Calculations on helium in an interstitial position (He<sub>i</sub>) in zincblende GeSi (space group F-43m) (ordered phase of the alloy, lowest-energy point on the hopping path) with r²SCAN (remark: a rival form or path lies close; not checked against measurements) yield an isotropic principal value of the elastic dipole (positive if it expands the crystal) (charge 0) of 2.3 eV.